Within r2SCAN meta-GGA, the (1 1 1) surface of MnAl₁₀ (space group Fd-3m) (3 Al termination above 3 Al and 3 Al and, on the other side, 6 Al termination above 3 Al) is found to have an average surface energy of 0.99 J m-2 and an average tensile surface stress (τ_11 + τ_22)/2 of 2.2 N/m. The (0001) surface of W₂MoSe₆ (space group P3m1) (Se termination above W, Se, Se and Mo and, on the other side, Se termination above W, Se and Se) was studied in r²SCAN+rVV10, where its average surface energy equals 0.20 J m-2, its cleavage energy E_cl equals 24.5 meV/Å^2 and its average tensile surface stress (τ_11 + τ_22)/2 equals 0.0 N/m. The (1 0 0) surface of NiPd₅ (space group P4/mmm) (NiPd₂ termination above 3 Pd and, on the other side, 3 Pd termination above NiPd₂) was studied in r2SCAN meta-GGA, where its average surface energy equals 1.84 J m-2 and its average tensile surface stress (τ_11 + τ_22)/2 equals 1.1 N/m. Within r2SCAN meta-GGA, the (1 1 0) surface of Co₅Ga₃ (space group Cmmm) (CoGa termination above CoGa and 2 Co and, on the other side, CoGa termination above 2 Co) is found to have an average surface energy of 1.91 J m-2 and an average tensile surface stress (τ_11 + τ_22)/2 of 2.1 N/m. The (1 0 0) surface of Ba₇Ga₄Sb₉ (space group Pmmn) (2 Sb termination above 2 Ba and, on the other side, Ga termination above Ba₃Ga₂Sb₅) was studied in r²SCAN+rVV10, where its average surface energy equals 0.77 J m-2 and its average tensile surface stress (τ_11 + τ_22)/2 equals 1.0 N/m. The (1 0 3) surface of LaScSb (space group I4/mmm) (Sc termination above Sb and, on the other side, Sb termination above La) was studied in r²SCAN+rVV10, where its average surface energy equals 1.19 J m-2 and its average tensile surface stress (τ_11 + τ_22)/2 equals 1.0 N/m. Within r2SCAN meta-GGA, the (1 0 0) surface of perovskite-type PrRh₃B (Rh₂B termination above PrRh and, on the other side, PrRh termination above Rh₂B) is found to have an average surface energy of 2.01 J m-2 and an average tensile surface stress (τ_11 + τ_22)/2 of 1.9 N/m. The (1 1 0) surface of La₄CoSnBi (space group Cmcm) (Sn termination above La and, on the other side, Co termination above Bi) was studied in r2SCAN meta-GGA, where its average surface energy equals 0.79 J m-2 and its average tensile surface stress (τ_11 + τ_22)/2 equals 0.5 N/m.